DFT results

Co₂NiBeSi₄ (space group R3̄m) by r²SCAN -> magnetic moment 0.00 μB per atom